Calculated properties

| Crystal | Theory | Remark | E$_{ad}$, free-atom reference (negative for exothermic adsorption) [eV] |
|---|---|---|---|
| boron adatom on ruthenium (10$\bar{1}$0) | PBEsol | not checked against measurements | -7.040 |
| a single Os adatom on Cu(100) | PBEsol | the same calculation in r2SCAN+rVV10 missed its lab check on metal adatoms | -5.145 |